Calculated properties

W2Ir4CuNi [P4/nmm] (+3% biaxial strain in the (001) plane, other dimensions held) was studied in PBEsol, where its DOS near EF (about ±0.4 eV) equals 0.715 states/eV per atom, its strain energy equals 49.73 meV per atom and its mean biaxial stress (tension positive) equals 18.12 GPa. Within r2SCAN, Ti3ZrRu4 [C2/m, No. 12] is found to have a DOS near EF (about ±0.4 eV) of 0.279 states/eV per atom. Within HSE06+D3(BJ), Hf2Zr2Se7Te [Cm, No. 8] (at a pressure of 3 GPa) is found to have a DOS near EF (about ±0.4 eV) of 0.100 states/eV per atom. Hf4Fe4Cu2Rh2AlIn3 [Fmm2, No. 42] (-1% biaxial strain parallel to (001)) was studied in r2SCAN, where its DOS near EF (about ±0.4 eV) equals 0.632 states/eV per atom, its degree of spin polarisation around EF equals -8.81 % and its largest local magnetic moment (spin contribution) equals 2.132 μ_B. Y6Rh2Al5SnGe4 [Amm2, No. 38] was studied in LDA, where its DOS near EF (about ±0.4 eV) equals 0.381 states/eV per atom. ScTaCo [P4/nbm, No. 125] was studied in HSE06, where its DOS near EF (about ±0.4 eV) equals 0.769 states/eV per atom. Sc3CoRh2Pt6 [C2/m] was studied in BEEF-vdW, where its DOS near EF (about ±0.4 eV) equals 0.849 states/eV per atom, its degree of spin polarisation around EF equals -17.54 % and its largest local magnetic moment (spin contribution) equals 1.664 μ_B. Ba3FeTa2O9 [P-3m1] (+3% biaxial strain in the (0001) plane, other dimensions held) was studied in PBEsol, where its DOS near EF (about ±0.4 eV) equals 0.219 states/eV per atom, its degree of spin polarisation around EF equals -99.98 %, its largest local magnetic moment (spin contribution) equals 3.580 μ_B, its strain energy equals 25.63 meV per atom and its mean biaxial stress (tension positive) equals 9.386 GPa. NbMo2SiC4 [P3m1, No. 156] (P3m1 ordering, 30% unlike pairs) was studied in r2SCAN (remark: doubtful), where its DOS near EF (about ±0.4 eV) equals 0.498 states/eV per atom and its energy relative to the P3m1 ordering with 20% unlike pairs equals 14.02 meV per atom. Within LDA, dicobalt nitride (Co2N) [Pbcn, No. 60] is found to have a DOS near EF (about ±0.4 eV) of 1.005 states/eV per atom. CrInTe4 [P2/m, No. 10] (-1.5% uniaxial deformation along [010]) was studied in PBEsol, where its DOS near EF (about ±0.4 eV) equals 0.507 states/eV per atom, its largest local magnetic moment (spin contribution) equals 2.570 μ_B and its uniaxial tensile stress (negative in compression) equals -0.614 GPa. MoSn2 [Fddd, No. 70] was studied in r2SCAN, where its DOS near EF (about ±0.4 eV) equals 0.468 states/eV per atom, its G_VRH equals 69.99 GPa, its Young's modulus (Voigt–Reuss–Hill average) equals 177.1 GPa, its ν_VRH equals 0.265, its polycrystalline P-wave velocity equals 4.976 km s⁻¹ and its transverse acoustic velocity vT in polycrystalline form equals 2.813 km s⁻¹.